Simulation summary

La3IrPd2Sn3(10-10) (P-62m, No. 189), d_slab = 13.1 Å
functional: hybrid DFT (HSE06)
work function φ: 2.62 eV

rutile iridium oxide, substitutional Ru impurity at the Ir site, 1 out of 8
functional: DFT (r2SCAN)
remark: doubtful
substitution energy E_sub: -0.83 eV